First-principles data

Our DFT code (r2SCAN) gives Ag(100)|NiO|NiO|NiO at −1.5% strain a work function Φ of 3.80 eV, a ΔE_ordering of 139 meV, a film stress of -0.428 N/m and an interfacial work of separation of 0.982 J/m².
VASP (PBE+U) predicts that MgO/NiO/MgO/Pd(100) at −2% strain has a work function Φ of 3.59 eV, a ΔE_ordering of 73.9 meV and an interfacial work of separation of 0.655 J/m².
Our DFT code (r2SCAN) gives MgO/NiO/Au(100) at −0.3% strain a work function Φ of 3.02 eV, a ΔE_ordering of 117 meV and an interfacial work of separation of 0.767 J/m².